HfZrGe4 (space group C2/m), 2 + 2 superlattice | DFT-r2SCAN | density 8.626 g/cm³ | mean distance to the nearest neighbour 2.669 Å | lattice constant a 15.11 Å | lattice constant b 3.795 Å | lattice constant c 7.524 Å | β of the conventional cell 90.01 °
CaCoAuSiGe (space group Imm2), 1 + 1 superlattice | DFT-PBEsol | bulk modulus 104 GPa
hexagonal Ni₄BC (space group P-6m2, No. 187), periodic 1/1 multilayer | SevenNet-0 (machine-learned potential) | energy of formation 0.17 eV/atom
Sc3InSe3S3 (space group R3), 2 + 2 superlattice | PET-OMat-S (machine-learned potential) | volume 23.4 Å³/atom